Simulation summary

r²SCAN predicts that C26H12Br4GaS14 (space group P21/m) ((001) in-plane biaxial strain of +0.8%) has a density of states N(E) averaged over approximately EF ± 0.4 eV of 0.056 states/eV per atom.